Computed values

Ru(0001), with a full layer of H in fcc hollows, C atom (bonded to 3 H and N; one of 8 alike) of intact adsorbed Zr(NMe2)4, coverage 0.99 per nm² by r2SCAN ΔSCF on r2SCAN+rVV10 geometries (remark: not checked against measurements; partly dissociated, with a bond stretched by over 18%; a bond of the surface opens) → core-level C 1s binding-energy shift (relative to C bonded to 3 H and N in gaseous Zr(NMe2)4, a mean over 8 such atoms, after adding the adsorbate-free surface's work function) -0.63 eV, initial-state part of the C 1s shift (relative to C bonded to 3 H and N in gaseous Zr(NMe2)4, a mean over 8 such atoms, after adding the adsorbate-free surface's work function) 1.00 eV, final-state (screening) part of the C 1s shift (relative to C bonded to 3 H and N in gaseous Zr(NMe2)4, a mean over 8 such atoms, after adding the adsorbate-free surface's work function) -1.63 eV
(10-10) face of beta-Si3N4 carrying 4.5 NH2 and 4.5 NH groups per square nanometer, etch step (*N)2SiF2 + HCl(g) → (*N)SiClF2 + *NH (HCl breaking the Si-N back bond; once the site has reacted with 1 HF), 1.32 nm² slab model by r2SCAN+rVV10 (remark: this method missed its lab check on barriers; a higher saddle may lie on the way; a proton is already shared or passed in the adsorbed state; the saddle covers only a later part of the step) → energy barrier from the adsorbed reactants to the transition state 2.37 eV
bare Mo(110), C atom (bonded to 3 H and C) of intact adsorbed BuPO3H2, coverage 0.65 per nm² by PBEsol ΔSCF on r2SCAN+rVV10 geometries (remark: its lab check passed, but had no case like this) → C 1s core-level binding energy relative to E_F (calibrated against one experimental peak) 284.65 eV
3C-silicon carbide (F-43m), point defect Fe_Si, 3C polytype, charge -1, spin 5/2, about Td symmetry, nucleus: Si with 4 C at 1.88 to 1.89 Å, 4.35 Å from the atom with the most spin, mean of 6 alike by HSE (remark: the isotropic part lacks core polarization) → ²⁹Si principal hyperfine coupling constant (smallest in magnitude) 0.01 MHz, intermediate-magnitude principal value of the ²⁹Si hyperfine tensor 0.02 MHz, largest-magnitude principal component of A(²⁹Si) -0.53 MHz
gallium zinc oxide (amorphous, 1 Ga per 5 Zn), Zn atom (bonded to 4 O; to 5 O without the defect; 3.65 Å from the defect) at an O vacancy holding two H (charge 0; as two H on metals; the missing O was bonded to 1 Ga and 3 Zn; nearest metals Ga at 1.8 Å, Zn at 2.0 Å, Zn at 2.7 Å, Zn at 2.8 Å and Zn at 3.1 Å) by r²SCAN (remark: not checked against measurements; a learned potential made the glass; with the core hole its sign may differ) → Zn 1s binding energy shift in the initial-state approximation, relative to the Zn mean in the pristine film -0.21 eV, initial-state chemical shift of the Zn 1s XPS binding energy from the same atom's defect-free value 0.24 eV
Hf-site Zn near the a-HfO2/a-InGa3Zn2O8 interface, 6-coordinated site (all O) in amorphous HfO2, 1.3 Å away from interface 2 by HSE (remark: one site in one model; a metastable level; this method missed its lab check) → vertical transition level relative to the a-InGa3Zn2O8 valence band maximum, q = 0 → -1 2.48 eV, reorganization energy in the final charge state, q = 0 → -1 1.27 eV, 1D configuration coordinate offset ΔQ, charge states 0/-1 4.1 amu^½ Å
sapphire (alumina), point defect Tc_Al, charge 0, spin 1, about C1 symmetry, nucleus: Al with 6 O at 1.85 to 1.96 Å, 2.84 Å from the atom with the most spin by HSE → ²⁷Al quadrupolar coupling constant -1.85 MHz, η_EFG 0.55, net unpaired spin inside the atomic Voronoi polyhedron 0.002 electrons, atomic s spin population ρ_s (PAW sphere) 0.001 electrons, local p-channel spin population (PAW-sphere projection) -0.001 electrons, d-projected spin magnetization within the atom's PAW sphere 0.001 electrons
amorphous SiO2 surface with an OH density of 4.1 nm⁻², reaction O-H* + O-Ni(C5H5)* → (O)2Ni* + CpH (later ligand exchange; following O-H* + NiCp2 → O-Ni(C5H5)* + CpH; the grafted Ni is bonded to one O and one OH of the surface), lateral cell area of 1.45 nm² by RPBE//r2SCAN+rVV10 (remark: not checked against measurements; one patch of a glass that a learned potential made) → ΔE to the non-interacting products (reaction energy) 0.90 eV, energy of reaction to the adsorbed products (desorption not included) 0.84 eV, desorption energy E_des (gaseous product) 0.06 eV